First-principles data

According to rev-vdW-DF2, CH3CH2OH* → CH2CH2OH* + H* on Ru(0001) with 2.9 trimethylenemethane units per nm² preadsorbed (1.02 nm² cell, tmm: trimethylenemethane) (remark: this method missed its lab check on clean surfaces' barriers) has a barrier height from the adsorbed reactant to the transition state of 1.32 eV, an activation barrier for the back reaction starting from separately adsorbed products of 0.90 eV and an apparent activation barrier, referenced to the gas-phase reactant of 1.00 eV. At the hybrid DFT (HSE06) level, Mn in an interstitial position (Mn_i) in ZrSiO4 (I4_1/amd) (in the lowest-lying minimum on its diffusion path) (remark: the supercell may bias an open shell's anisotropy; not checked against measurements) shows a lowest of the three principal elastic dipole components, charge +3, Fermi level pinned to the VBM (positive = lattice dilation) of 12.2 eV, a P2 (principal elastic dipole components ordered P1 ≤ P2 ≤ P3, positive = expansive), q = +3, EF = E_VBM of 14.3 eV and a highest elastic dipole principal value for the defect with charge +3, Fermi level at the top of the valence band (expansion positive) of 21.0 eV. At the PBE0-D3(BJ)/SMD//B3LYP-D4 level, neutral Si–Ge bond hydrolysis in Si(OH)3–Ge(SiH3)3 (SiGe cluster model) in water (associative pathway in pure water, 3 extra explicit H2O) (remark: this method missed its lab check; ωB97M-V's barriers for Ge and SiGe are far above those from measured etch rates) shows a Gibbs energy of activation at 25 °C taken as the largest increase from the reactants or any preceding minimum of 60.6 kJ/mol and a log10 of the Eyring rate constant per bond (s⁻¹) in pure water at 25 °C of 2.2. According to rev-vdW-DF2, a bilayer of GaSe-type GaInS2 (S-In-Ga-S from the bottom) on PtSe2 midway between AbC AbbA and AbC BccB stacking (sites lettered from the bottom, anions in capitals, strained to a common lattice) (remark: not checked against measurements) has a potential step ΔV (upper minus lower vacuum) of 360.8 mV. According to r²SCAN with semicore states, an In atom (bonded to 6 O at 2.05 to 2.32 Å) in amorphous In-Ga oxide (In:Ga = 2:1) (defect-free, quenched sample 6) (remark: such values missed their lab check, which had only other elements; a learned potential made the glass; the sign means little, as η is near 1) has a quadrupole coupling constant C_Q of ¹¹⁵In of 302 MHz. At the optB88-vdW on rev-vdW-DF2 geometries level, an ordered monolayer of the aminosilane C15H36N2Si (O-H* + R-SiMe2(NMe2) → O-SiMe2R* + HNMe2, R = 11-aminoundecyl) on hydroxylated α-Al2O3(0001), with 15.3 bridging OH per nm² (2.56 molecules per nm², 2 per cell) (remark: this kind of calculation missed its lab check; such changes were mostly too negative) shows a vacuum level shift ΔE_vac on coating, excluding band bending of 0.50 eV. At the r²SCAN+rVV10 with HSE06 band edges level, Mn in an interstitial position (Mn_i) in cristobalite-like GeSe2 (I-42d) (remark: a lower state may be missing; less sure for a partly filled d or f shell) shows a transition level ε(2+/0) measured from the VBM of 1.30 eV, a transition level ε(2+/0) measured down from the CBM of 1.07 eV, a transition level ε(0/2-) measured from the VBM of 1.95 eV and a transition level ε(0/2-) measured down from the CBM of 0.43 eV. According to rev-vdW-DF2 on r²SCAN+rVV10 geometries, the reaction Ge-Ge + H2O → Ge-OH + H-Ge of one molecule with one Ge-Ge bond in non-crystalline GeSe (a 2.59-Å bond chosen so that both the transition state and the product are low in energy, with 2 Se and 1 Ge on the attacked Ge and 3 Se and 1 Ge on the leaving Ge at 107°, 116° and 122° to the bond) (remark: not checked against measurements; a learned potential made the glass) has a relative energy ΔE of the reactant complex (free gas + empty glass = 0) of 0.04 eV. According to LAK with a full core hole on r²SCAN geometries, an O atom (neighbours Ga at 1.85 Å (which has 4 O), Ga at 1.97 Å (5 O), In at 2.07 Å (4 O)) in amorphous In-Ga oxide (In:Ga = 1:5) (defect-free, quenched sample 7, 1 eV broadening, energy scale calibrated to ZnO's measured peak) (remark: not checked against measurements; a learned potential made the glass) has an O K-edge absorption intensity at the top of peak 1 of 2 (as a cross section) of 1.18 Mb and an O K-edge XAS peak cross-section (peak 2 of 2) of 0.81 Mb. At the hybrid DFT (HSE06) level, Os on Mg's site in MgO (Fm-3m) (net spin 3 μB at charge +3 and 2 μB at charge +2) shows a total mass-weighted distortion ΔQ (+3/+2) of 1.04 amu^½ Å and a maximum ionic displacement between the +3 and +2 charge states of 0.09 Å. At the r²SCAN on HSE06 geometries level, substitutional Na on the Zn site paired with substitutional Na on the Zn site (Na_Zn–Na_Zn) in zincite (ZnO) (-1 charge state, S = 1/2, symmetry close to Cs) shows an integrated spin density summed over all Na sites of 0.00 electrons, an integrated spin density summed over all O sites of 0.90 electrons and an integrated spin density summed over all Zn sites of 0.09 electrons. At the r²SCAN+rVV10//rev-vdW-DF2 level, SiH2CH3 on Si-precovered (17.7 nm⁻²), Si-terminated Mo3Si(110) (A = 1.35 nm²) (remark: the same calculation in rev-vdW-DF2 missed its lab check on clean surfaces; the search may have missed a lower arrangement of the layer) shows a reaction energy to form it from the gases CH4, SiH4 and H2 of -0.47 eV and a shift in adsorption energy vs. the clean surface (positive if weaker) of 0.73 eV. According to ωB97X-D3(BJ), gaseous SbCl3(OMe2) (name: trichloro(dimethyl ether)antimony) has a shortest center-to-ligand Sb-Cl distance of 2.335 Å, a max. central atom-ligand distance d(Sb-Cl) of 2.350 Å, a distance between the antimony and oxygen atoms of 2.673 Å, a min ∠Cl-Sb-Cl of 94 °, a maximum Cl–Sb–Cl valence angle of 98 ° and a minimum Cl-Sb-O angle of 80 °. At the r²SCAN+rVV10 level, one Au atom on defect-free freestanding single-layer 1T-HfSe2 (at the preferred binding site) (remark: the spin state depends on the k-mesh) shows a Hirshfeld magnetic moment of Au of 0.04 Bohr magnetons. At the DFT (r2SCAN) level, Se on Ge's site at the 90° Shockley partial in Ge (Fd-3m) (Burgers vector 1/6⟨112⟩, line along ⟨110⟩, glide plane (111), core structure: glide set, with the double-period reconstruction, one defect per 16.1 Å of line) (remark: not checked against measurements) shows a charge transition level ε(+2/+1) in the bulk, relative to the VBM of 0.10 eV. At the r²SCAN+rVV10 level, the etch step I(g) → I (on its neighbour Si and a further Si), with the surface's Si-Si parted (the first reaction of I• near the Si-Si back bond of (*Si)2(*SiH)SiI) on Si(100)-(2×1):H with one H on each dimer atom (cell area 1.18 nm²) (remark: the saddle may be that of another motion) shows an interatomic Si-I distance in the activated complex (bond made by the reaction) of 2.91 Å and a lower bound on the magnitude of the transition-state imaginary frequency of 42 1/cm. At the LAK on r²SCAN geometries level, an O atom (bonded to 3 Ga at 1.86 to 1.92 Å) in amorphous indium gallium zinc oxide with an atomic ratio of In:Ga:Zn = 1:3:2 (quenched, defect-free, sample ID 6) (remark: such values missed their lab check; a learned potential made the glass) shows a ¹⁷O NMR quadrupolar coupling parameter C_Q of 4.41 MHz. According to r²SCAN+rVV10, a shorted parallel-plate capacitor made of (0001)-oriented WZ Ga0.67Sc0.33N and (111)-oriented, titanium-terminated TiC electrodes (8 cation monolayers, zigzag-chain minority-cation order, rs-TiC epitaxially strained to the film, single-domain state) (remark: the same calculation in HSE06 missed its lab check; the electrode is strained by up to 6.3%; an interface reacted; rough, as the potential in the film isn't linear) has an electron SBH at the interface on the tail side of the polarization vector of 1.21 eV, an electron Schottky barrier height with polarization pointing toward the interface of 0.67 eV, a p-type SBH (polarization away from the interface) of 2.23 eV and a Φp (P pointing toward the interface) of 2.77 eV. At the HSE06 on r²SCAN geometries level, an O atom (bonded to 1 In and 3 Zn; 2.74 Å from the defect) at two interstitial H from a split H2 (charge 0; as one H on metal and a hydroxyl; the metals nearest to either H are Zn at 1.7 Å, Zn at 1.8 Å, Zn at 2.2 Å, In at 2.6 Å and In at 2.8 Å) in amorphous indium gallium zinc oxide with an atomic ratio of In:Ga:Zn = 2:1:3 (remark: such values missed their lab check; a learned potential made the glass) shows a ¹⁷O NMR quadrupolar coupling parameter C_Q of -2.20 MHz. At the r²SCAN on r²SCAN+rVV10 geometries level, a C atom (in C4CoO4; bonded to O and Co, and to Cu of the surface; one of 6 alike) of reacted Co2(CO)8 (split into 2 × C4CoO4 (on Cu)) on bare Cu(111) (coverage 1.14 per nm²) (remark: other products may be lower) shows a net Bader charge of the carbon atom in the ground state of 0.84 e, a Bader charge on C in the core-hole state, including the charge of the hole of 0.16 e and a number of electrons gained by the adsorbate on core-hole formation from Bader analysis, which overestimates the charge transfer of 0.97. According to ωB97M-V with measured sublimation enthalpies, the conversion of gaseous NiCl2 + HCHO into solid Ni and gaseous CO + 2 HCl (remark: this method missed its lab check) has a reaction enthalpy at 298 K of -1.22 eV. According to rev-vdW-DF2, an ordered monolayer of the sulfonic acid C10H5F17O3S (R-SO3H → RSO3* + ½ H2, R = 1H,1H,2H,2H-perfluorodecyl) on unmodified aluminum (111) (molecules packed at 2.9 per nm², 1 to a cell) (remark: not checked against measurements; a thicker slab binds a little more weakly) has a reaction energy per molecule relative to the uncoated surface and gas-phase molecules (negative = favorable) of -2.67 eV and a grafting energy per unit area from the vapour onto the ungrafted surface (negative = favourable) of -7.7 eV/nm². At the r²SCAN+rVV10 level, the reaction Si-O + NH3 → Si-NH2 + H-O of one molecule with one Si-O bond in non-crystalline Hf2Si2O5N2 (at one 1.59 Å bond picked for a low transition state, with the attacked Si bonded to 3 O and 1 N, and the leaving O to 1 Si and 1 Hf at an angle of 132° to the bond, at the transition state) (remark: a learned potential made the glass; other bonds change too; the highest of 3 saddles) shows a net Bader charge of the silicon atom under attack of 3.14 e, a Bader effective charge of the departing O atom of -1.33 e, an AIM charge on the nitrogen atom from the reactant molecule of -1.63 e and a Bader charge of the transferred hydrogen of 0.60 e. According to transition-state theory with Eckart tunneling on PBE0-D3(BJ)//ωB97X-D3(BJ), AlH2(C2H5) + H2 → AlH3 + C2H6 (gas-phase protonolysis) (remark: the same calculation in ωB97M-V missed its lab check on rates) has a log₁₀[k∞(100 °C)/(cm³ molec⁻¹ s⁻¹)] of -23.7, a log₁₀[k∞(200 °C)/(cm³ molec⁻¹ s⁻¹)] of -21.4, a log₁₀[k∞(300 °C)/(cm³ molec⁻¹ s⁻¹)] of -19.8 and a log₁₀[k∞(400 °C)/(cm³ molec⁻¹ s⁻¹)] of -18.7.